Task: estimate the B2GP-PLYP-D3(BJ)//ωB97X-D3(BJ) result for gaseous Rh(O)H2 (name: dihydridooxorhodium) (remark: not checked against measurements).
Answer: vertical ionization potential 9.39 eV, first adiabatic ionization energy (cation relaxes to a rearranged structure) 8.49 eV, vertical electron affinity (VEA) 2.19 eV, adiabatic electron affinity 2.36 eV and first VDE of the corresponding monoanion 2.55 eV

Task: estimate the r²SCAN+rVV10//rev-vdW-DF2 result for the H-transfer step from adsorbed CH₂NH to the Rh(111) surface, CH₂NH* → CHNH* + H* (remark: the same calculation in rev-vdW-DF2 missed its lab check; the slab's lower magnetic state isn't used).
Answer: intrinsic activation energy of the surface step, from the adsorbed reactant 0.39 eV and transition-state energy referenced to the vapor-phase reactant -1.57 eV